Simulation summary

compound, case, method, remark, ¹¹⁵In NMR quadrupolar coupling parameter C_Q [MHz]
glassy InGaZnO4, "In atom (bonded to 5 O at 2.02 to 2.55 Å), undefected host, quenched structure no. 3", r2SCAN with semicore states, "such values missed their lab check, which had only other elements; a learned potential made the glass", -130